Calculated properties

near-interfacial O_i defect in the SiO2-on-4H-SiC(1-100) structure, 4.7 Å into the amorphous SiO2 from interface 2, bonded to 1 O + 1 Si at charge 0, bonded to 2 Si at charge -2 by r2SCAN meta-GGA (remark: one site in one model; the same calculation in HSE06 missed its lab check) -> transition level above valence band of 4H-SiC (0/-1) 0.71 eV, transition level above valence band of 4H-SiC (-1/-2) 1.02 eV